With r2SCAN, we obtain for monoclinic Fr4HgAsP [No. 11] an energy of mixing ΔE_mix (reference states: Fr4HgP2 and Fr4HgAs2, both in space group R-3m) of 0.344 meV per atom.